With DFT-r2SCAN, we obtain for chromium disilicide in P6₂22 (C40 crystal, shear plane (112̄1), shear direction [11̄00], cell otherwise free to relax) a min. optical phonon freq. (Γ point, 21% shear strain, imaginary if < 0) of 5.37 THz. With r²SCAN+rVV10//rev-vdW-DF2, we obtain for Si₃H₈* ⟶ SiH₃SiHSiH₃* + H* on a 5.1 nm⁻² F-precovered, Si-terminated PtSi(011) surface (b < a < c) (supercell area of 1.58 nm²) (remark: the same calculation in rev-vdW-DF2 missed its lab check on clean surfaces' barriers; it may split as it lands) an E_a from the adsorbed reactant of 0.39 eV. With optB86b-vdW on r²SCAN geometries, we obtain for a Hf(Ag) center in silver in Fm3̄m (remark: not checked against measurements) a dissolution energy of Hf, referenced to bulk Hf of 0.21 eV. With DFT (LDA), we obtain for an antiparallel bilayer of CdI2-type ZnCl2 on GaS in AbbA BaC stacking (sites lettered from the bottom, anions in capitals, strained to a common lattice) (remark: not checked against measurements) a valence-band maximum (VBM) vs. vacuum above the slab of -6.337 eV and an E_CBM w.r.t. the vacuum above the top surface of -3.868 eV. With r²SCAN ΔSCF, we obtain for an In atom (neighbours O at 2.02, 2.04, 2.07, 2.18 and 2.40 Å; nearest metal Ga at 2.90 Å; 2.54 Å from the defect) at an O vacancy (charge +2; the missing O was bonded to 1 In and 2 Ga; nearest metals Ga at 2.4 Å, In at 2.5 Å, Ga at 3.4 Å, In at 3.4 Å and Ga at 3.4 Å) in amorphous In-Ga-Zn oxide (In:Ga:Zn = 2:3:1) (remark: not checked against measurements; a learned potential made the glass; includes a lasting rearrangement of the glass; without the cell's charged background, about 0.2 eV higher per unit of positive charge) an In 3d core-level shift (CLS) from the mean In binding energy in the pristine film of 0.33 eV. With rev-vdW-DF2, we obtain for AlCl₃ on Al-terminated Al₃Ta(110) with 15.1 F atoms per nm² preadsorbed (supercell area of 1.4 nm²) (remark: the surface itself rearranges; the layer rearranges into a lower form than its reference; it may split as it lands; the search may have missed a lower arrangement of the layer; may include a further rebuilding of the surface) a net charge of the adsorbed species by Bader analysis of 0.08 e, an adsorption-induced work function shift Δφ of 0.01 eV and a highest unscaled harmonic adsorbate frequency ω_max of 602 1/cm. Calculations on W/Au(111) (single adatom, 1.5% biaxial compression) with r²SCAN+rVV10 (remark: the adatom is metastable, as it's lower once it enters or rearranges the surface) yield a d_min(adatom–Au) at the lowest-energy adsorption site of 2.63 Å, a height above the topmost atom of the clean surface at the most stable adsorption site of 1.98 Å, a QTAIM (Bader) charge at the minimum-energy site of 0.66 e and a magnitude of the adatom's Hirshfeld magnetic moment (spin only) at the lowest-energy site of 3.68 μ_B. Calculations on the dissociation of adsorbed SiH₃N(CH₃)₂ into adsorbed SiH₂N(CH₃)₂ and H on the Si-terminated C54-TiSi₂(111) surface precovered with 3.7 N(CH₃)₂/nm² (supercell area of 1.36 nm²) with harmonic transition-state theory on optB88-vdW//rev-vdW-DF2 (remark: the same calculation in rev-vdW-DF2 missed its lab check on clean surfaces' barriers; the layer rearranges into a higher form than its reference, and a lower one may exist; any barrier to entering the layer is left out; may be too fast, as any rise to the separated fragments isn't counted) yield a log10 of the reactive sticking coefficient at 300 °C, neglecting site blocking by the layer of -6.8. Calculations on an O atom (bonded to 1 In and 3 Zn; 3.29 Å from the defect) at an O vacancy holding one H (charge +1; as H on metal; the missing O was bonded to 1 In and 2 Zn; nearest metals Zn at 1.8 Å, Zn at 1.9 Å, In at 2.0 Å, In at 3.2 Å and In at 3.7 Å) in amorphous In-Zn oxide (In:Zn = 5:1) with DFT-r2SCAN (remark: not checked against measurements; a learned potential made the glass; without the cell's charged background, about 0.2 eV higher per unit of positive charge; with the core hole its sign may differ) yield an initial-state O 1s binding energy relative to the average for oxygen in the defect-free film of 0.18 eV and an initial-state contribution to the O 1s binding energy shift, referenced to the same atom with no defect present of 0.16 eV. Calculations on the reaction NiCl* → Ni* + Cl* on Al-terminated Ni2Al3(10-11) with rev-vdW-DF2 yield a length of the breaking Ni-Cl bond in the transition state of 3.02 Å, a modulus of the imaginary harmonic frequency of the transition structure on a rigid slab of 78 1/cm, a net charge on the adsorbate at the saddle point (Bader partitioning) of -2.50 e and a ZPVE correction to the forward barrier height of -0.01 eV. With DFT-HSE06, we obtain for an Al vacancy near the interface of Al2O3 on Al0.25Ga0.75N(0001) (3.4 Å into the Al0.25Ga0.75N from interface 1, the Ga face, (0001), of Al0.25Ga0.75N against Al2O3, at a site bonded to 4 N) (remark: one site in one model) an integrated spin density in charge state 0 of 3 μ_B, a d(N–N), shortest across the vacancy in the 0 charge state of 3.46 Å and a largest Hirshfeld atomic magnetic moment, on N, in charge state 0 of 0.77 μ_B. With r²SCAN on r²SCAN+rVV10 geometries, we obtain for a C atom (in C8H10O2Ru; bonded to 3 H and C; one of 2 alike) of the adsorbed product of the step Ru(dmbd)(CO)3 → Ru(dmbd)(CO)2* + CO* (dmbd = 2,3-dimethylbutadiene) on Pt(111), with a quarter layer of O in fcc hollows (2×2) (coverage 0.94 per nm²) (remark: the program warned about the relaxation's electronic state; the product may have lower forms) a Bader charge on C in the ground state of 0.00 e, a final-state Bader charge of C, including the core-hole charge of -1.11 e, a Bader electron gain ΔN of the adsorbate in response to core ionization (overestimates the transferred charge) of 0.59 and a spread of the C 1s initial-state shifts across like atoms (highest minus lowest) of 0.13 eV. Calculations on the elementary step Rh(acac)* + O* → Rh* + CH₃C(O)₂CHC(CH₃)O* on the Rh(100) surface (acac: acetylacetonate) with optB88-vdW//rev-vdW-DF2 (remark: this method puts whole depositions too far uphill) yield a reaction energy for separately adsorbed reactants and products of 0.63 eV. With RPBE on r²SCAN geometries, we obtain for the recoil ejection of WCl2 from the surface of initially bare W(110), then modified (added Cl: 4.7 per nm²) (kick along the outward normal to the group WCl2 as a whole with ligands that it shared with its neighbours, which has 10 W-W and 4 Cl-W bonds to the surface and whose W lies 1.83 Å below the highest atom, 0.85 nm² cell at 0 K) (remark: the same calculation in r2SCAN missed its lab check on differences between elements' cohesive energies) a rigid separation energy of neutral WCl₂ from the surface (no atoms relaxed) of 10.54 eV. Calculations on an O atom (neighbours In at 2.07 Å (which has 5 O), In at 2.14 Å (4 O), In at 2.20 Å (6 O); 2.36 Å from the defect) at an O vacancy (charge +2; the missing O was bonded to 4 In; nearest metals In at 2.2 Å, In at 2.5 Å, In at 2.5 Å, In at 2.6 Å and In at 3.1 Å) in non-crystalline In–Ga–Zn oxide with [In]:[Ga]:[Zn] = 4:1:1 (1 eV broadening, energies calibrated against the measured ZnO peak) with LAK with a full core hole on r²SCAN geometries (remark: not checked against measurements; a learned potential made the glass) yield a peak absorption cross section at the oxygen K edge (1st peak out of 4) of 1.04 Mb, an O K-edge XANES peak height (absolute cross section, 2nd of 4 peaks) of 0.58 Mb, an O K-edge XAS peak height (absolute cross section, 3rd of 4 peaks) of 0.73 Mb and an O K-edge NEXAFS peak height (absolute cross section, 4th of 4 peaks) of 0.48 Mb. With r²SCAN+rVV10, we obtain for Hf₀.₂₅Zr₀.₇₅O₂ in the tetragonal P42/nmc structure with Ga replacing 6.25% of the cations, charge-balanced by vacancies on 1.56% of the O sites (zero pressure, one Zr₂₃Hf₇Ga₂O₆₃ SQS) (remark: not checked against measurements) a smallest of the three pseudocubic lattice parameters of 5.062 Å, an intermediate pseudocubic lattice parameter of 5.063 Å and a longest pseudocubic lattice parameter of 5.186 Å. With r²SCAN+rVV10 on rev-vdW-DF2 geometries, we obtain for an ordered monolayer of the amine C8H19N (R-NH2 → RNH2*, R = octyl) on bare θ-TaN(0001), ending in Ta (3.84 molecules per nm², 2 per cell) (remark: this kind of calculation missed its lab check; such changes were mostly too negative) a WF shift vs. uncoated substrate of -2.72 eV. Calculations on gaseous Nb(CF3)Cl4 (name: tetrachloro(trifluoromethyl)niobium) with ωB97M-V//ωB97X-D3(BJ) (remark: not checked against measurements) yield an IP_vert of 10.94 eV, an adiabatic IE of 9.13 eV, a vertical electron affinity of 2.90 eV, an adiabatic electron affinity (EA_a) of 3.48 eV and a vertical detachment energy (VDE) of the anion of 3.93 eV. With r²SCAN with semicore states, we obtain for an O atom (bonded to 2 In and 2 Ga at 1.86 to 2.35 Å) in non-crystalline In–Ga–Zn oxide with [In]:[Ga]:[Zn] = 1:3:2 (quenched sample no. 6, free of defects) (remark: such values missed their lab check; a learned potential made the glass) an electric quadrupole coupling constant C_Q of the O-17 nucleus of -3.34 MHz. Calculations on aniline adsorbed on bare Si(111), with adatoms and rest atoms (2×2) (molecular adsorption, coverage 0.65 nm⁻²) with r²SCAN+rVV10 (remark: some Bader basins are ill defined) yield a net charge of the adsorbed species by Bader partitioning of -1.04 e. Calculations on interstitial Y in amorphous BN with sp²-hybridized bonding (averaged over the lowest-energy site in each cell) with PBEsol on r²SCAN geometries (remark: not checked against measurements; the glass is a bond-switching model; a charge between them is left out, as it didn't stay on the guest) yield a (3+/+) charge transition level above the VBM of 0.28 eV. Calculations on a SnSSe/PtSe₂ van der Waals bilayer sliding from AbC AcB to AbC BaC stacking, upper SnSSe layer with Se facing PtSe₂, S facing vacuum and Sn in between (stacking notation starts at the bottom, capitals mark anions, common in-plane lattice imposed on the layers) with DFT (LDA) (remark: not checked against measurements; rough, as the gap is nearly or fully closed) yield a change in the electrostatic potential discontinuity, top-side minus bottom-side vacuum of -290.7 mV, a reversible 2D polarisation P_⊥ (half the absolute change in perpendicular dipole moment per unit area) of 1.287 pC/m, a barrier height for sliding out of AbC BaC stacking of 20.83 meV per unit cell, a sliding energy barrier per unit area, starting from AbC BaC stacking of 1.770 meV/Å^2, a barrier height for sliding out of AbC AcB stacking of 19.50 meV per unit cell and a peak shear stress τ_max, sliding from the AbC BaC stacking of 357 MPa. With DFT-HSE06, we obtain for a dangling bond of O3≡Si• type near the SiO₂/Si₀.₇₅Ge₀.₂₅(110) interface (Si₀.₇₅Ge₀.₂₅ strained to Si) (4.3 Å into the amorphous SiO2 from interface 2, total charge 0, reaction: Si• + H2S → Si-SH + H) (remark: one path at one site in one model; the bonds that change differ from those named; only one step of a longer route, starting from an intermediate; not checked against measurements) a back-reaction barrier, E_b,rev of 0.43 eV. Calculations on the complex of MoClF₄ with TiCl₃F formed when MoF₅ and TiCl₄ exchange ligands in the gas phase (total electron spin 1/2) with ωB97X-D3(BJ) yield a r(Ti–F) for the bond made in the reaction of 2.04 Å and a Mayer bond order of the new Ti–F bond made by the reaction of 0.35. Calculations on the reactant complex for gas-phase abstraction from IrCl(CO)₃ by CH₃ to give Ir(CO)₃ and CH₃Cl (total electron spin 1/2) with PW6B95-D3(BJ)//ωB97X-D3(BJ) (remark: not checked against measurements; strong spin-orbit coupling is left out) yield an enthalpy minus the summed enthalpies of the isolated reactants, all at 298 K of -75.9 kJ mol⁻¹. Calculations on AlH(CH₃)₂Cl(a) → Al(CH₃)₂Cl(a) + H(a) on the Al-terminated (100) face of NiAl with harmonic transition-state theory on optB88-vdW//rev-vdW-DF2 (remark: the same calculation in rev-vdW-DF2 missed its lab check on barriers) yield a log10 k_b (s⁻¹ per site, unit coverages) at 300 °C of 5.3. Calculations on a nearest-neighbor Hf(Zr)–Ge(Zr) pair in m-zirconia (charge -1, spin 1/2, about C1 symmetry, nucleus: O with 1 Ge at 1.84 Å and 2 Zr at 2.10 to 2.18 Å, 1.84 Å from the atom with the most spin) with DFT-HSE06 (remark: this charge is never the stable one) yield a Fermi contact hyperfine coupling a_iso of ¹⁷O of -63.7 MHz, a ¹⁷O anisotropic HFCC A_aniso (A∥ = A_iso + 2A_aniso) of -13.1 MHz, an electric quadrupole interaction constant eQV_zz/h of O-17 of -4.66 MHz, a quadrupolar asymmetry parameter η_Q of 0.31, a site spin magnetisation (Voronoi-cell integration) of 0.079 electrons and a s contribution to the site's PAW-sphere spin magnetisation of 0.008 electrons. With DFT-HSE06, we obtain for a Teᵢ center in cadmium telluride (overall spin moment 0 μB when the defect charge is +2, 1 μB when it is +1) (remark: the same atoms are lower as another defect; such values missed their lab check) an energy released on relaxing charge state +1 from the equilibrium geometry of charge state +2 to its own of 1.31 eV. With DFT-PBEsol, we obtain for an ordered alloy with Mo on 1 of 16 Ru sites in Ru in P63/mmc (neutral Ru15Mo cell of symmetry P-6m2, in tension along [0001], other stresses relaxed) a true stress at 1% elongation of 5.90 GPa, a true stress at 2.5% elongation of 14.2 GPa, a true stress at 5% elongation of 26.3 GPa, a true stress at 7.5% elongation of 36.6 GPa, a true stress at 10% elongation of 44.5 GPa and a true stress at 10.6% elongation of 45.3 GPa. Calculations on an O atom (of a hydroxyl; neighbours Zn at 2.06 Å (which has 5 O), Zn at 2.07 Å (4 O), Zn at 2.10 Å (3 O); H at 0.970 Å; 0.97 Å from the defect) at interstitial H (charge -1; as a hydroxyl; nearest metals Zn at 2.3 Å, Zn at 2.3 Å, Zn at 2.4 Å, Zn at 2.4 Å and Zn at 2.5 Å) in amorphous Ga-Zn-O with Ga:Zn = 1:5 with LAK on r²SCAN geometries (remark: such values missed their lab check; a learned potential made the glass; it may ionize in a larger cell; metals trap two of the electrons, and in HSE06 such forms are almost never as stable as charge +1; includes a lasting rearrangement of the glass) yield an electric quadrupole coupling constant C_Q of the O-17 nucleus of -5.65 MHz and a η_Q of 0.56. Calculations on the reaction Si3H8* → SiH3SiHSiH3* + H* on Si-terminated MnP-type RhSi(011) (axes b < a < c) precovered with 4.4 PF3 per nm² (supercell area of 1.58 nm²) with optB88-vdW//rev-vdW-DF2 (remark: the same calculation in rev-vdW-DF2 missed its lab check on clean surfaces' barriers; it may split as it lands) yield an E_a from the adsorbed reactant of 0.62 eV. With transition-state theory on PBEsol with r²SCAN+rVV10's prefactor, we obtain for Al/Cu(110) (single adatom, 3% biaxial compression) (remark: not checked against measurements; the adatom is metastable, as it's lower once it enters or rearranges the surface; the prefactor is assumed, and may be tenfold off; only a scale, as the barrier is under 3 kT) a k_ex per path, adatom ↔ surface atom (T = 400 °C) of 5.7e+11 s⁻¹.